DFT results

We ran PBEsol on Al substituting for C (site 1 of 2) in Y2C3N6 in C2/m (1 in 9) and found that its calculated highest occupied to lowest unoccupied eigenvalue gap is 0.403 eV.
We ran HSE06 on BaV$_3$O$_8$ in P2$_1$/m, #11 and found that its calculated highest occupied to lowest unoccupied eigenvalue gap is 2.797 eV and its largest atomic spin magnetic moment is 0.763 μ_B.